Simulation summary

Compound, System, Theory, Remark, Bader charge of the attacked Nb [e], Bader charge of the leaving O [e], Bader charge of the molecule's N [e], Bader charge of the transferred H [e]
amorphous phase of Nb2O5, "reaction Nb-O + NH3 → Nb-NH2 + H-O of one molecule with one Nb-O bond, at the saddle point for breaking a typical 2 Å bond between the Nb under attack (6 O neighbors) and the leaving O (2 Nb neighbors, bond angle 148°)", r2SCAN+rVV10, a learned potential made the glass; other bonds change too; the attacked bond doesn't fully break, 2.81, -1.16, -1.40, 0.55